formula, system, functional, magnitude of the imaginary vibrational frequency [1/cm], Hirshfeld fragment charge (first reactant) [e]
the transition state of the gas-phase ligand exchange NbH3Cp2 + AlCl3 → NbH3CpCl + AlCpCl2, "singlet path, step 1 of 2", ωB97X-D3(BJ), 88, 0.28